Computed values

Formula	Case	Functional	Remark	log10 of the number of reactions per bond per second at 400 °C when equilibrated with the gas at 1 bar	log10 of the number of reactions per bond per second at 900 °C when equilibrated with the gas at 1 bar
La2Si2O7 (amorphous)	reaction Si-O + HF → Si-F + H-O of one molecule with one Si-O bond, one bond selected for low product energy, r = 1.64 Å, CN(attacked Si) = 4 O, CN(leaving O) = 1 Si + 2 La, angles to the bond at the leaving atom 96° and 108°	transition-state theory on r2SCAN+rVV10	not checked against measurements; a learned potential made the glass; other bonds change too; the search is unsure in glasses with a metal; the highest of 2 saddles; rough, as the saddle's unstable mode wasn't resolved; a higher saddle may lie on the way; no tunnelling or back reaction	2.9	3.9
borophosphosilicate glass (Si28B6P4O75, B:P:Si = 3:2:14)	reaction Si-O + H2S → Si-SH + H-O of one molecule with one Si-O bond, single site chosen for low TS energy, bond length: 1.66 Å, attacked Si coordination: 4 O, leaving O coordination: 1 P + 1 Si, bond angle at that O: 123°	transition-state theory on r2SCAN+rVV10	not checked against measurements; the glass is a bond-switching model; other bonds change too; includes a lasting rearrangement of the glass; no tunnelling or back reaction	-3.2	0.4